Computed values

Calculations on the Ti-Nb-Ru compound TiNbRu₂ (space group P4/mmm, no. 123) with PBEsol (remark: without LO-TO splitting) yield a top optical phonon of 298 cm-1.
Calculations on an O substitutional on N in vanadium tungsten nitride (VWN₂) (space group P6̄m2, no. 187) (12.5% O) with SCAN yield a density of states within about 0.4 eV of the Fermi level of 0.519 states/eV per atom.
Calculations on a (100)-oriented surface of Ag-Cu-Al compound Ag₂CuAl (space group I4̄m2, no. 119) (5.7 Å film) with PBEsol yield a density of states within about 0.2 eV of the Fermi level of 0.345 states/eV per atom.
With r2SCAN, we obtain for a Si substitutional on Al (site 4 of 5) in gallium aluminum arsenide (GaAl₅As₆) (space group P3m1, no. 156) (5% Si) a lattice constant a of 4.012 Å, a lattice constant c of 19.59 Å, a mean distance from the doped site to its 4 nearest neighbours of 2.415 Å and a change in volume per atom of -0.410 %.
Calculations on a (112̄0)-oriented surface of WC-type niobium nitride (8.8 Å film) with PBEsol yield a density of states within about 0.2 eV of the Fermi level of 0.548 states/eV per atom.
With LDA, we obtain for a neutral La interstitial in orthorhombic lanthanum tantalate (24-atom cell, from the pure elements) a defect formation energy of 2.6 eV.
Calculations on a (100)-oriented surface of Au-Cu-Bi compound AuCuBi (space group P4/nmm, no. 129) (6.3 Å film) with MACE-MPA-0 (machine-learned potential) yield a surface energy of 0.6 J/m2.
Calculations on the (110) surface of VNiSi (space group F-43m) (7.8 Å film) with PBE yield a density of states within about 0.2 eV of the Fermi level of 0.611 states/eV per atom.
Calculations on a 2D slab of BiSbSe₃ (space group R3m, no. 160) (1 layer) with rev-vdW-DF2 yield a computed band gap of 0.7 eV.
Calculations on a (101̄0)-oriented surface of WZ gallium arsenide (7.0 Å film) with PBE yield a mean distance to the nearest neighbour of 2.450 Å, a distance between the film's outermost nuclei of 5.264 Å and a shortest distance between two atoms of 2.412 Å.
Calculations on the (110) surface of NiCuAl2 (space group P4/mmm) (8.2 Å film) with PBEsol yield a surface energy of 1.5 J/m2.
Calculations on a sheet of Sb6STe8 (space group C2/m) (1 layer) with PBE+D3(BJ) yield an electron affinity of 4.3 eV.
Calculations on a (100)-oriented surface of hafnium tungsten telluride (HfWTe₈) (space group P422, no. 89) (13.2 Å film) with PBE yield a surface energy of 0.1 J/m2.
Calculations on a neutral vacant N site (next to 4 Hf and 2 Zr) in hafnium zirconium nitride (HfZrN₂) (space group P4/mmm, no. 123) (under +1% of biaxial strain in the (001) plane, 32-atom cell, from the pure elements) with MACE-MPA-0 (machine-learned potential) yield a defect formation energy of 3.1 eV.
Calculations on lead zinc telluride (PbZnTe₂) (space group P6₃mc, no. 186) with LDA yield a shear modulus (Hill average) of 11.35 GPa, a Young's modulus (Hill average) of 29.80 GPa, an elastic constant C11 of 61.99 GPa, an elastic constant C12 of 22.69 GPa and an elastic constant C13 of 12.26 GPa.
With WC, we obtain for tantalum niobium carbide (Ta₅NbC₆) (space group P2/m, no. 10) a density of states within about 0.4 eV of the Fermi level of 0.318 states/eV per atom.